Simulation summary

Formula; Symmetry; Theory; Enthalpy of formation [eV/atom]; measured
Au2CaF12; P-4m2, tetragonal; r2SCAN+rVV10; -1.66; -
MgMnH2F6; P4/mnc, tetragonal; PBE0; -2.61; -
MgBiO2Br; P2_1/m, monoclinic; r2SCAN; -1.85; -
Hf5Sc2O13; P1, triclinic; PBE; -3.42; -
Tl3TaS4; R32; r2SCAN; -0.79; -
LaLiOSe; P4/nmm, tetragonal; r2SCANh; -2.73; -
beta-SnS; Cmcm; PBE; -0.44; SnS (Pnma): formation enthalpy = -100 kJ/mol, or -0.5182 eV/atom (298 K)
Ag2Lu2OSe3; P2_1, monoclinic; r2SCAN+D4; -1.71; -
RhSr2; Fm-3m, cubic; r2SCAN; -0.11; -
Ir15Ta3B2; Cm, monoclinic; PBE; -0.41; -
WNb; Fd-3m, cubic; r2SCAN; -0.06; -
VCrKO6; P-1, triclinic; r2SCAN+U; -2.02; -